Computed values

| Formula | Symmetry | Method | Remark | Mixing enthalpy with respect to I4/mmm LiS and I4/mmm NaS [meV per atom] |
|---|---|---|---|---|
| LiNaS$_2$ | I$\bar{4}$m2 | BLYP | doubtful: it includes the strain energy of another functional's geometry | 52.62 |
| Li$_3$NaS$_4$ | C222 | vdW-DF3-opt1 | doubtful: the cell and its end members may not have kept one structure | 16.64 |